MN15-L gives trigonal Mn2SnNi9 [P-3m1] a magnetic moment of 1.01 μB per atom.
r2SCAN+D3(BJ)-ATM gives GeCu2O4 [Fddd] (+2% biaxial strain in the (110) plane) a magnetic moment of 0.00 μB per atom.